First-principles data

At the PET-OMat-S (machine-learned potential) level, Mo3Ni (Pm-3n) shows a bulk modulus of 238 GPa.
According to HSE06 hybrid DFT, a neutral vacant Se site (site 3 of 3) in Zn6SSe5 (Pmm2) (24-atom host supercell) has a mean outward shift of the defect site's first shell of neighbours of -0.275 Å and a largest shift of a host atom of 0.606 Å.
At the r2SCAN meta-GGA level, Sc5GaTe4 (I4/m) shows a density of states within about 0.4 eV of the Fermi level of 0.497 states/eV per atom.
At the vdW-DF3-opt1 level, the (110) surface of Rb2PdF3Cl (Amm2) (3.5 Å film) shows an ionization energy of 5.14 eV.
According to DFT (PBEsol), Cd2P3I (C2/c) has a formation energy of -0.29 eV/atom.
According to DFT (PBEsol), a (10-10) film of SrLa2Cu6 (about 13 Å thick ({11-20} on the underlying hexagonal axes), with Ag for the outermost Cu) has a mean distance to the nearest neighbour of 2.698 Å, a height between the outermost atoms of 11.19 Å and a distance from a replaced site to the nearest atom of the rest of the film of 2.686 Å.
According to TASK, a Sr2MgAu(110) slab (P4/mmm) (10.8-Å-thick slab) has a work function of 1.82 eV.
According to SOGGA, a NbGa(101) slab (I4_1/amd) (10.7-Å-thick slab) (remark: doubtful: it includes the strain energy of another functional's geometry) has a surface energy of 2.65 J/m2.
According to DFT (PBEsol), MgMn2Rh3 (P4/mmm) has a bulk modulus of 172 GPa.
According to HSE06 hybrid DFT, the (100) surface of Mg4Zr5 (I4/mmm) (4.7 Å film) has a density of states within about 0.2 eV of the Fermi level of 0.689 states/eV per atom.
According to r2SCAN meta-GGA, neutral Ta on the Mo site in Ta4MoCr (P4/mmm) (relative to the pure elements, supercell of 24 atoms) has a formation energy of 0.77 eV.
According to r2SCAN meta-GGA, a vacancy-ordered double perovskite Cs2TeCl6(111) slab (Fm-3m) (18.1-Å-thick slab) has an electron affinity of 3.24 eV.
According to AM05, the neutral Pd self-interstitial in Pd3S4 (Fd-3m) (56-atom host supercell) has a density of states within about 0.4 eV of the Fermi level of 0.459 states/eV per atom.
At the r²SCAN+SOC level, a BeCu2Br4(100) slab (I-42m) (8.4-Å-thick slab) shows an electron affinity of 3.08 eV.
According to DFT (PBEsol), Ba2Zn4SiGe3O14 (Pm) has a volume of 14.8 Å³/atom.
At the DFT-LDA level, a neutral Ag interstitial in Ca4MgAg (P4/mmm) (24-atom cell, from the pure elements) (remark: doubtful: it includes the strain energy of another functional's geometry) shows a formation energy of -0.16 eV.